lithium strontium phosphide (Li₄SrP₃) (No. 123) by DFT (r2SCAN) -> ρ 2.41 g cm⁻³, signed distance to the hull of all other phases (positive above) 14 meV atom⁻¹, total density of states (TDOS) at E_F 0.27 per eV per atom
yttrium magnesium oxide (Y₂MgO) (No. 166) by DFT (r2SCAN) -> maximum magnetic moment on an individual atom 0.12 μ_B, magnetic polarization J 0.00 T, magnitude of the spin polarization at the Fermi level 0.00 %